Calculations on NaCa₂PO [P4/mmm] with DFT-PBEsol yield a K0 of 66 GPa.
With DFT-r2SCAN, we obtain for Sc₄Pt₄Bi₃Sb [P-43m] a K0 of 113 GPa.
With DFT-PBEsol, we obtain for ScHfSbO₆ [P312] a K0 of 167 GPa.
With DFT-PBEsol, we obtain for CsK₃Au₂P₂ [Pm] a K0 of 23 GPa.